compound  symmetry  method  Θ$_{D}$ (elastic) [K]
YGaAlN$_{3}$  Cm  DFT-PBE  525.3